Task: estimate the RPBE//rev-vdW-DF2 result for the elementary step MoOBr₃* + * → MoOBr₂* + Br* on Mo(111).
Answer: Ea from the adsorbed reactant 0.01 eV

Q: What does rev-vdW-DF2 give for the reaction SiHOC(CH3)(CHC(CH3)(O))* → SiOC(CH3)(CHC(CH3)(O))* + H* on Si-terminated NiSi2(111) (remark: this method missed its lab check)?
A: The Ea from the adsorbed reactant is 0.68 eV.

Task: estimate the RPBE//rev-vdW-DF2 result for dissociation of adsorbed TaI₂ into TaI* and I* on Si-terminated TaSi₂(101̄2) (remark: the surface itself rearranges; the top lies below the separated reactants or products).
Answer: Ea from the adsorbed reactant -0.22 eV

Task: estimate the rev-vdW-DF2 result for dissociation of adsorbed CH₃NHCH₂CH₂N(CH₃)CH₃ into CH₃N(CH₃)CH₂CH₂NCH₃* and H* on Si-terminated CoSi₂(111) (remark: this method missed its lab check).
Answer: Ea from the adsorbed reactant 0.76 eV and transition-state energy relative to the gas-phase reactant -1.01 eV

Task: estimate the RPBE//rev-vdW-DF2 result for the elementary step CH₃C(C)OH* + * → CH₂C(C)OH* + H* on Ir(211).
Answer: Ea from the adsorbed reactant 0.95 eV

Task: estimate the rev-vdW-DF2 result for the reaction CoO(CH2CHCH2)* → CoO* + CH2CHCH2* on Co(0001) (remark: this method missed its lab check).
Answer: Ea from the adsorbed reactant 0.76 eV

Task: estimate the RPBE//rev-vdW-DF2 result for SiH₂F* → SiHF* + H* on Ni/Si-terminated NiSi(111).
Answer: Ea from the adsorbed reactant 0.50 eV

Task: estimate the optB88-vdW//rev-vdW-DF2 result for CHCNH* dissociation into CNH* and CH* on Rh(111) (remark: the same calculation in rev-vdW-DF2 missed its lab check).
Answer: Ea from the adsorbed reactant 0.81 eV